Computed values

| Crystal | Space group | System | Functional | Remark | Result |
|---|---|---|---|---|---|
| tetragonal CsRbV$_{2}$F$_{8}$ | P4/nmm, no. 129 | - | DFT-r2SCAN | - | largest local spin magnetic moment μ$_{spin}$ 1.840 Bohr magnetons |
| CsCl-type strontium telluride | Pm$\bar{3}$m, no. 221 | under 3 GPa pressure | rMGGAC | - | hole effective mass (harmonic mean over directions) 0.287 m_e; median optical transition energy 5.498 eV |
| monoclinic Y$_{4}$Hf$_{3}$Zr$_{3}$O$_{18}$ | Cm, no. 8 | - | MACE-MPA-0 (machine-learned potential) | - | formation energy -3.51 eV/atom |
| AsCl5 | P21/c | - | optPBE-vdW | - | electron effective mass 1.08 m_e |
| Hf4PtGa | I422 | - | DFT-HSE06 | doubtful: it includes the strain energy of another functional's geometry | formation energy -0.60 eV/atom |
| triclinic Mn$_{3}$Fe$_{6}$Ni$_{4}$Pt$_{2}$ | P$\bar{1}$, no. 2 | - | PET-OMat-S (machine-learned potential) | - | lowest optical-branch frequency at the BZ center (negative for an imaginary mode) 65.66 cm⁻¹ |
| tetragonal SrPdPb$_{3}$ | I4mm, no. 107 | - | HSE12 | doubtful | electronic DOS in a window of about ±0.2 eV centered on the Fermi energy 0.275 states/eV per atom |
| tetragonal IrPd$_{3}$Ge$_{2}$Si$_{2}$ | P4mm, no. 99 | - | DFT (LDA) | - | electronic DOS in a window of about ±0.2 eV centered on the Fermi energy 0.209 states/eV per atom |
| monoclinic BaBi$_{2}$ | C2/m, no. 12 | - | DFT-PBEsol | - | isotropic shear modulus μ (Hill approximation) 12.71 GPa; Young's modulus (Voigt–Reuss–Hill average) 33.65 GPa; relative total energy (P21/m phase taken as zero) 66.19 meV/atom; isotropic Poisson ratio (VRH) 0.324; aggregate compressional wave velocity V$_{P}$ 2.458 km/s; v$_{t}$ (polycrystal) 1.254 km/s |
| orthorhombic UIrSi | Pnma, no. 62 | biaxial ε$_{∥}$ = +0.5%, (001) plane | DFT-PBEsol | - | longest U bond length in the first coordination shell 3.399 Å; out-of-plane strain normal to (001) -0.595 % |
| La3AuN3 | P4/mmm | - | vdW-DF2 | - | mean atomic volume 19.9 Å^3/atom |
| cubic V$_{2}$WFe | Fm$\bar{3}$m, no. 225 | - | DFT-PBEsol | - | mean atomic volume 12.8 Å^3/atom |
| InAl3AsSb3 | Pmm2 | - | DFT-r2SCAN | - | formation energy -0.30 eV/atom |
| tetragonal Y$_{2}$CoPt$_{3}$Si$_{4}$ | P$\bar{4}$m2, no. 115 | - | DFT-r2SCAN | - | bulk modulus B 161 GPa |
| orthorhombic ordered MgS$_{0.25}$Se$_{0.75}$ | Pmm2, no. 25 | - | BLYP+D3(BJ) | - | isotropic shear modulus μ (Hill approximation) 17.24 GPa; Young's modulus (Voigt–Reuss–Hill average) 46.56 GPa; isotropic Poisson ratio (VRH) 0.350; aggregate compressional wave velocity V$_{P}$ 4.940 km/s; v$_{t}$ (polycrystal) 2.370 km/s |
| orthorhombic Hf$_{5}$Co | Cmmm, no. 65 | lattice parameters set to Nb$_{5}$Co values | DFT-r2SCAN | - | electronic DOS in a window of about ±0.2 eV centered on the Fermi energy 0.859 states/eV per atom |